Computed values

Q: What does r2SCAN+U give for VOsNa2O6 in R3, #146?
A: The mean atomic volume is 11.9 Å³ per atom.

Q: What does r2SCAN give for G-phase Ni16Mn6Si7?
A: The magnetization M is 0.00 Bohr magnetons per atom.

Q: What does r2SCAN give for RuNbGe in Ima2, #46?
A: The mean atomic volume is 15.3 Å³ per atom.

Task: estimate the r2SCAN+rVV10 result for SnCrCsS4 in Pm, #6.
Answer: mean atomic volume 26.7 Å³ per atom

Task: estimate the r2SCAN result for Li6Ge2O7 in P-1, #2.
Answer: enthalpy of formation -2.08 eV atom⁻¹

Q: What does r2SCAN give for CoScSb in Pnma, #62?
A: The K0 is 108 GPa.

Task: estimate the r2SCAN+rVV10 result for hexagonal europium(III) oxide.
Answer: enthalpy of formation -3.20 eV atom⁻¹
Measurements on Eu2O3 (Ia-3) find a formation enthalpy of -1651.4 kJ/mol, or -3.4231 eV/atom (298 K).

Q: What does r2SCAN give for YbCaO2 in R-3m, #166?
A: The magnetization M is 0.00 Bohr magnetons per atom.

Task: estimate the r2SCAN+U result for CrBa3O5 in I4/mcm, #140.
Answer: magnetization M 0.00 Bohr magnetons per atom

Task: estimate the r2SCAN+rVV10 result for La2FeCrO6 in P21/c.
Answer: mass density 6.76 g cm⁻³, energy relative to competing phases 8 meV/atom and crystal binding energy relative to isolated atoms 6.47 eV atom⁻¹

Task: estimate the r2SCAN+rVV10 result for ReCrFeO6 in P-42_1m, #113.
Answer: magnetization M 0.00 Bohr magnetons per atom

Q: What does r2SCAN give for VMg2O3 in Imm2, #44?
A: The mass density is 4.29 g cm⁻³, the energy relative to competing phases is 24 meV/atom and the crystal binding energy relative to isolated atoms is 5.48 eV atom⁻¹.

Q: What does PBEsol+DMFT at 600 K with a fixed double counting give for Co2RhSn in F-43m (double counting: fixed, kelvin: 600)?
A: The DMFT magnetic-ion character of the band-edge states (lesser of the two edge values, 0 if there is no gap or a broad band defines it) is 0.0 % and the DMFT average long-lived local moment per Co atom is 1.2 Bohr magnetons.

Task: estimate the r2SCAN+rVV10 result for IrSeBr in P6_3mc, #186.
Answer: mass density 8.53 g cm⁻³, energy relative to competing phases 45 meV/atom and crystal binding energy relative to isolated atoms 4.26 eV atom⁻¹

Task: estimate the r2SCAN result for Tl3NaSe4 in P4/nbm, #125.
Answer: enthalpy of formation -0.52 eV atom⁻¹

Q: What does PBEsol+DMFT at 600 K with a fixed double counting, paramagnetic give for Be3Fe in I4/mmm, #139 (double counting: fixed, kelvin: 600)?
A: The gap in the paramagnetic DMFT spectral function is 0.0 eV, the mass renormalisation factor within DMFT is 2.5, the electronic specific heat coefficient γ per formula unit from dynamical mean-field theory is 23.9 mJ/(mol K²), the maximum single-axis long-lived local moment of the paramagnetic phase from DMFT is 0.7 Bohr magnetons and the largest equal-time local moment along one axis in DMFT is 1.65 Bohr magnetons.

Task: estimate the r2SCAN+rVV10 result for RbPaSe3 in Pm-3m.
Answer: mass density 5.60 g cm⁻³, energy relative to competing phases -21 meV/atom and crystal binding energy relative to isolated atoms 4.71 eV atom⁻¹

Task: estimate the r2SCAN result for AuNa2As in Cmcm, #63.
Answer: mean atomic volume 22.4 Å³ per atom

Task: estimate the r2SCAN result for Zn3Cu2La in P6/mmm, #191.
Answer: mass density 7.61 g cm⁻³, energy relative to competing phases -37 meV/atom, crystal binding energy relative to isolated atoms 3.00 eV atom⁻¹ and electronic DOS g(EF) 0.47 per eV per atom

Task: estimate the r2SCAN result for Ag3CsO2 in P-3m1, #164.
Answer: magnetization M 0.00 Bohr magnetons per atom

Q: What does r2SCAN+rVV10 give for Zr3YTlS8 in R-3m, #166?
A: The magnetization M is 0.00 Bohr magnetons per atom.

Task: estimate the r2SCAN+rVV10 result for Ta5As3Te4 in R3m, #160.
Answer: magnetization M 0.00 Bohr magnetons per atom

Q: What does r2SCAN+rVV10 give for SbC2F3 in Pm, #6?
A: The magnetization M is 0.00 Bohr magnetons per atom.

Task: estimate the r2SCAN result for ReCu3Ba4O12 in P3m1, #156.
Answer: largest local moment 0.89 Bohr magnetons and spontaneous magnetization 0.09 T